Simulation summary

Task: estimate the SevenNet-0 (machine-learned potential) result for Pb3Zr2TiO9 (Amm2).
Answer: ΔEf -2.41 eV per atom

Q: What does PET-OMAD-S (machine-learned potential) give for hexagonal close-packed Ru (+3% biaxial strain in the (10-10) plane) (remark: without LO-TO splitting)?
A: The highest optical phonon frequency at Γ is 196 cm^-1.

Task: estimate the PBE result for WSiC2 (P3m1).
Answer: ΔEf 0.20 eV per atom

Q: What does revTPSS give for WRu3O8 (P2/m) (remark: doubtful: it includes the strain energy of another functional's geometry)?
A: The ΔEf is -1.19 eV per atom.

Q: What does LDA give for La6ZnSnC2 (P4/mmm)?
A: The electronic DOS in a window of about ±0.2 eV centered on the Fermi energy is 0.969 states/eV per atom.

Q: What does r2SCAN+D3(BJ) give for CuAu-ordered Al0.5Ga0.5N (+2% biaxial strain in the (001) plane, other dimensions held)?
A: The computed direct gap Eg,dir is 3.157 eV.

Task: estimate the r2SCAN+D3(BJ) result for WSeTe (P-6m2) (-1.5% biaxial strain in the (0001) plane).
Answer: average volume per atom 22.3 Å³ per atom

Task: estimate the MACE-MPA-0 (machine-learned potential) result for Sc2CaSnO6 (R3) (remark: without LO-TO splitting).
Answer: highest optical phonon frequency at Γ 620 cm^-1

Task: estimate the RPBE result for HfSi3O8 (Cmmm).
Answer: lowest q = 0 optical phonon frequency ν_opt (minus sign if imaginary) 70.14 cm^-1

Q: What does revPBE+D3(BJ) give for RbBr (P63/mmc)?
A: The energy difference ΔE vs. the rock salt (B1) structure is 93.28 meV per atom.

Q: What does r2SCAN give for ordered Hf0.4Ti0.6N (Immm)?
A: The average volume per atom is 10.4 Å³ per atom.

Q: What does LDA give for RbCaBr2I (Pmma) (-2.4% uniaxial strain along [001]) (remark: doubtful)?
A: The harmonic mean of the directional hole effective masses is 1.103 mₑ.